First-principles data

crystal; symmetry; method; V/N [A^3/atom]
Y5Pd4In; P4/mmm; r2SCAN; 22.4